Simulation summary

BaSrCd2As4O14 (space group P1) by r2SCAN (remark: doubtful: it includes the strain energy of another functional's geometry) -> energy of mixing ΔE_mix (reference states: BaCdAs2O7 and SrCdAs2O7, both in space group P-1) 4.398 meV atom⁻¹